At the ωB97X-D3(BJ) level, the gas-phase silylation Co(acac)2 + Si2H6 → Co(SiH3)(acac) + SiH3OC(CH3)(CHC(CH3)(O)) (acac: acetylacetonate) shows a Co-Si distance (new bond in the first product) of 2.39 Å, a Co-Si Mayer bond order (new bond in the first product) of 0.97 and a Hirshfeld charge on the Co in the first product of 0.36 e.

At the PBEsol ΔSCF on r2SCAN+rVV10 geometries level, a C atom (in C6H8Ru; bonded to H, 2 C and Ru; one of 4 alike) of reacted (benzene)(1,3-cyclohexadiene)ruthenium (split into C6H8Ru (on O and Ru) and C6H6 (with no bond to the surface)) on Ru(0001), with a quarter layer of O in hcp hollows (2×2) (coverage 0.99 per nm²) (remark: not checked against measurements; other products may be lower) shows a core-level C 1s binding-energy shift (relative to C bonded to H, 2 C and Ru in gaseous Ru(C6H6)(chd), a mean over 4 such atoms, after adding the adsorbate-free surface's work function) of -0.19 eV.

According to r2SCAN on r2SCAN+rVV10 geometries, a Mo atom (in C5MoO5; bonded to 5 C, and to O of the surface) of reacted Mo(CO)6 (split into C5MoO5 (on O) and CO (on W)) on W(110)-(2×1) with 0.5 ML of O in threefold hollow sites (adsorbate coverage of 0.88 per nm²) (remark: other products may be lower) has a Bader charge of Mo (ground state) of 1.41 e, a Bader charge of Mo (with the core hole, counting its charge) of 1.15 e and an adsorbate's gain of Bader electrons with the core hole (which overstates the charge transfer) of 0.68.

At the harmonic transition-state theory on rev-vdW-DF2 level, the reaction CH3C(O)O* → CH2C(O)O* + H* on Rh(100) (remark: this method missed its lab check on barriers) shows a log10 of the forward rate constant in s⁻¹ (200 °C) of 6.5, a log10 of the forward rate constant in s⁻¹ (300 °C) of 7.3, a log10 of the forward rate constant in s⁻¹ (400 °C) of 7.9 and a log10 of the backward rate constant in s⁻¹ (300 °C, per site at unit coverages) of 7.6.

At the DFT (PBEsol) level, nickel [Fm3̄m] (stretched along [211], otherwise unconstrained) shows a distance between the Ni-Ni neighbours that the load stretches most (at 0% tensile strain) of 2.450 Å, a distance between the Ni-Ni neighbours that the load stretches most (at 1% tensile strain) of 2.467 Å, a distance between the Ni-Ni neighbours that the load stretches most (at 2.5% tensile strain) of 2.492 Å, a distance between the Ni-Ni neighbours that the load stretches most (at 5% tensile strain) of 2.534 Å and a distance between the Ni-Ni neighbours that the load stretches most (at 7.5% tensile strain) of 2.578 Å.

At the rev-vdW-DF2 level, CH3 adsorbed on Al-terminated Al3Ti(110) precovered with 6.4 I per nm² (1.4 nm² cell) (remark: an adsorbed state may be short-lived; the layer has a lower arrangement that the search missed) shows a shortest bond from adsorbate C to surface Al of 2.02 Å and a C-H bond length within the adsorbate of 1.10 Å.

According to r2SCAN+rVV10, α-PbO2-type TiO2 with 4 P for Ti and 1 Ti vacancy in 12 formula units (lowest-energy configuration found, zero stress, space group P1) (remark: not checked against measurements; the α-PbO2-type cell is probably only metastable; the α-PbO2-type cell is partly reconstructed; the α-PbO2-type cell's phonons weren't tested) has a mean bond length of P of 1.531 Å, an effective coordination number of P of 4, a mean bond length of Ti of 1.886 Å and an effective coordination number of Ti of 4.6.

According to hybrid DFT (HSE06), substitutional rhenium on the aluminum site in alpha-alumina [R3̄c] (ground-state structure at each charge state q) (remark: not checked against measurements) has a transition level above valence band (+1/0) of 4.75 eV, a pressure coefficient of the transition level's height above the valence band (+1/0) of 3 meV/GPa and a pressure coefficient of the transition level's depth below the conduction band (+1/0) of 48 meV/GPa.